When Si substituting for N in Zr2N2Se (P63/mmc) (1 in 16) is calculated with r²SCAN, the substitution energy is 6.69 eV.
We ran MACE-MPA-0 (machine-learned potential) on Nb2Au (I4/mcm, tetragonal) and found that its volume is 18.4 Å³/atom.
When Ca2AlGeP (P21/m) is calculated with r²SCAN, the formation energy is -0.90 eV/atom.
We ran HSE06 on a (110) slab of MgVRu2 (P4/mmm, tetragonal) (film 6.3 angstroms in thickness) (remark: doubtful) and found that its density of states within about 0.2 eV of the Fermi level is 0.600 states/eV per atom.
When a H(i)[0] center in Mg6TiO8 (Fm-3m, cubic) (30-atom cell, chemical potentials of the pure elements) is calculated with PBEsol, the formation energy is 1.49 eV.
We ran r²SCAN on SrZn2GeSi (I4mm, tetragonal) and found that its formation energy is -0.39 eV/atom.
We ran WC on a neutral Cu interstitial in In2AlN3 (R3) (24-atom cell) and found that its calculated widest gap near the Fermi level is 0.564 eV and its calculated gap between filled and empty levels is 0.000 eV.
We ran SevenNet-l3i5 (machine-learned potential) on MoPd7 (I4/mmm, tetragonal) and found that its lowest optical phonon at the zone centre (negative if imaginary) is 87.40 cm⁻¹.
When Na10AsPO8Te2 (P-4m2, tetragonal) is calculated with AM05 (remark: doubtful: it includes the strain energy of another functional's geometry), the energy of mixing from Na5PO4Te and Na5AsO4Te in the P4/nmm structure is 0.765 meV/atom.
We ran r²SCAN on a slab model of the (010) surface of Ag2Cu2TeO6 (~9 Å thick, indexed on the ordered crystal's axes) (remark: not the ground state) and found that its electron affinity is 4.97 eV.
We ran PBEsol on a Cd(Nb) center (7-fold site) in Nb3B4 (C2/m, monoclinic) (site fraction 1/15) and found that its substitution energy is 3.83 eV.
We ran r²SCAN on a W(Ge) center in alpha-cristobalite germanium dioxide (site fraction 1/8) and found that its lattice constant a is 4.976 Å, its lattice constant c is 7.380 Å, its mean distance from the doped site to its 4 nearest neighbours is 1.914 Å and its change in volume per atom is 2.753 %.
We ran MACE-MPA-0 (machine-learned potential) on Mg5Sc3 (I4/mmm, tetragonal) and found that its shear modulus (Hill average) is 26.02 GPa, its Young's modulus (Hill average) is 66.09 GPa, its elastic constant C11 is 95.44 GPa, its elastic constant C12 is 9.05 GPa, its elastic constant C13 is 41.38 GPa and its elastic constant C33 is 57.03 GPa.
When a (10-10) slab of Li3LaAs2 (P-3m1, trigonal) (film 11.2 angstroms in thickness) is calculated with HSE12s, the ionization potential is 4.22 eV.
When Sn substituting for Mg in MgRhSb (F-43m) (1 in 8) is calculated with r²SCAN, the substitution energy is 0.36 eV.
We ran r²SCAN on V substituting for Ga in wurtzite GaP (P63mc) (1 in 18) and found that its lattice constant a is 3.847 Å, its lattice constant c is 6.343 Å, its mean distance from the doped site to its 4 nearest neighbours is 2.375 Å and its change in volume per atom is 0.334 %.
When YV2Pd9 (P4/mmm, tetragonal) is calculated with optPBE-vdW, the density of states within about 0.4 eV of the Fermi level is 0.797 states/eV per atom, the spin polarisation near the Fermi level is 63.21 % and the largest spin moment on one atom is 1.105 μB.
We ran SevenNet-0 (machine-learned potential) on a (010) slab of YNb2O6 (C2/m, monoclinic) (film 7.6 angstroms in thickness) and found that its surface energy is 0.60 J/m2.
We ran LDA on a V(S)[0] center in a sheet of manganese disulfide (Mn-rich limit, 36-atom supercell) (remark: doubtful: it includes the strain energy of another functional's geometry) and found that its formation energy is 1.16 eV.
When InAl2P2As (Cm, monoclinic) is calculated with LDA (remark: doubtful: it includes the strain energy of another functional's geometry), the formation energy is -0.44 eV/atom.
When a Cu(Au) center (next to 7 Al) in CoAu3Al6 (P3m1, trigonal) (site fraction 1/12) is calculated with MS2, the density of states within about 0.4 eV of the Fermi level is 0.232 states/eV per atom.
When a two-dimensional crystal of In2Ga2SSe3 (Pm, monoclinic) (N = 2 layers) is calculated with LDA, the calculated smallest direct gap is 1.183 eV.
When a V(N)[0] center (next to 2 Hf, 2 Nb and 2 Zr) in Hf2ZrNbN4 (P4/mmm, tetragonal) (32-atom cell, chemical potentials of the pure elements) is calculated with PBEsol (remark: doubtful), the formation energy is 2.62 eV.
When MnRu3Ga2 (P2/m, monoclinic) is calculated with SevenNet-l3i5 (machine-learned potential), the volume is 13.7 Å³/atom.